First-principles data

crystal  space group  case  method  remark  surface energy [J/m²]
Sr4AuGa  P4/mmm  (110) surface, 5.4 Å film  WC  doubtful: it includes the strain energy of another functional's geometry  0.63
Sc2BiSbO8  Cmmm  (0 1 0) surface, 10.4 Å film  TM  doubtful: it includes the strain energy of another functional's geometry  0.83
LaCoGeN  P4/nmm  (1 0 0) surface, 3.8 Å film  r2SCAN  -  1.26
Hf2ZnC  P63/mmc  (10-10) surface, 14.0 Å film  r2SCAN  -  2.19
Au2AgZn4  R-3m  (0001) surface, 13.8 Å film  r2SCAN  -  0.91
Hf5Zn3  P4/mmm  (1 1 0) surface, 6.8 Å film  HSE06  doubtful: it includes the strain energy of another functional's geometry  2.02
La5AgIn4  P4/mmm  (110) surface, 10.4 Å film  r2SCAN+SOC  doubtful: it includes the strain energy of another functional's geometry  0.76
CeRuSn  C2/m  (010) surface, 9.5 Å film  GAM  doubtful: it includes the strain energy of another functional's geometry  0.94
ZrPdSb  Pnma  (0 0 1) surface, 15.8 Å film  r2SCAN+SOC  doubtful: it includes the strain energy of another functional's geometry  1.49
Mg2LaZn4  I4/mmm  (1 0 0) surface, 10.4 Å film  HISS+SOC  doubtful: it includes the strain energy of another functional's geometry  1.06
Mg5Pt2  C2/c  (0 0 1) surface, 7.5 Å film  r2SCAN+D3(BJ)+SOC  doubtful: it includes the strain energy of another functional's geometry  1.53
Pd7SnGe2  I4/mmm  (1 0 0) surface, 8.0 Å film  mBEEF  doubtful: it includes the strain energy of another functional's geometry  1.20
NaSrAs  F-43m  (1 1 0) surface, 12.6 Å film  revTPSS  doubtful: it includes the strain energy of another functional's geometry  0.54
Fe4Pt3Ni  P4/mmm  (1 1 0) surface, 3.8 Å film  LDA  doubtful: it includes the strain energy of another functional's geometry  2.97
In2Sn7  P-31m  (10-10) surface, 4.9 Å film  PBEsol  doubtful: the cells may differ in a second way, such as a distortion that only some of them made, so their differences needn't come from the stated change  0.46
RuRh2Pd  P4/mmm  (1 1 0) surface, 3.8 Å film  HSE06  doubtful: it includes the strain energy of another functional's geometry  2.46